Computed values

[DFT (r2SCAN)] TaHfC₂(100) (space group P4/nmm), 8.0 Å film: work function φ = 3.65 eV